[HSE06 hybrid DFT] VRu2O6 (space group Cmmm) (remark: doubtful: it includes the strain energy of another functional's geometry): total energy with respect to the P42/mnm-ordered phase = -14.78 meV atom⁻¹
[PBE0] NiTa2O6 (nickel tantalate) (space group Cmmm) (remark: not the ground state; doubtful: it includes the strain energy of another functional's geometry): total energy with respect to the P42/mnm-ordered phase = 53.99 meV atom⁻¹
[DFT-LDA] Ta2PdO6 (space group P-421m) (remark: doubtful: it includes the strain energy of another functional's geometry): total energy with respect to the P42/mnm-ordered phase = 21.01 meV atom⁻¹
[SevenNet-l3i5 (machine-learned potential)] CuTa2O6 (space group P-421m): total energy with respect to the P42/mnm-ordered phase = 0.593 meV atom⁻¹